BeNaSb (P6_3/mmc), neutral vacancy on the antimony sublattice (V_Sb), biaxial ε_∥ = -1.6% on (0001), 24 atoms/cell / r2SCAN+D4 (remark: doubtful) / net magnetic moment of the simulation cell (spin only): 1 μ_B
BiSbTe2 (P3m1), molybdenum substitutional on antimony (Mo_Sb) (site 3 of 3), 1-in-9 replacement / DFT-PBE (remark: doubtful) / net magnetic moment of the simulation cell (spin only): 3.061 μ_B
AlIn2P3 (I-4m2), ruthenium substitutional on indium (Ru_In), 1-in-10 replacement / DFT-PBEsol (remark: doubtful: the moment doesn't fit the electron count, so bands are partly filled on this k-mesh) / net magnetic moment of the simulation cell (spin only): 0.827 μ_B / largest atomic spin magnetic moment: 0.326 μ_B
Ga3AlN4 (P3m1), Cd substituting for Al, under +3% of biaxial strain in the (0001) plane, 1 in 4 / DFT (LDA) (remark: doubtful) / net magnetic moment of the simulation cell (spin only): 0.001 μ_B / largest atomic spin magnetic moment: 0.000 μ_B